{"formula": "MgZn2S3", "sg": "Cmc21, #36", "xc": "G0W0 with spin-orbit coupling", "calculated energy band gap [eV]": 4.32}
{"formula": "Hf4N", "sg": "Pm-3m", "xc": "r2SCAN", "E_surf for the lowest-energy termination of the most easily formed face [J/m^2]": 1.71, "Φ (lowest-energy face, lowest-energy termination) [eV]": 3.51}